Calculated properties

With HSE06, we obtain for Pb2HfZrO6 (R-3) (remark: doubtful: the cell and its end members may not have kept one structure) an alloy formation enthalpy from the R3̄c parent compounds PbZrO₃ and PbHfO₃ of 0.058 meV atom⁻¹.